Simulation summary

crystal; space group; case; method; remark; activation energy of diffusion at a fixed vacancy concentration [eV]
cubic nickel disilicide; #225; Sn diffusing by the vacancy mechanism, on Si's site, paired with a vacancy of Si; RPBE on r2SCAN geometries; "the same calculation in r2SCAN missed its lab check; an upper bound"; 0.85